Computed values

Calculations on eskolaite (Cr2O3) with PBE yield a crystallographic density D_x of 5.19 g/cc and a cohesion energy of 5.50 eV atom⁻¹. In experiments on Cr2O3 (R-3c), the density is 5.21 g/cm³ (eskolaite, 298 K) and the cohesive energy is 5.56 eV per atom.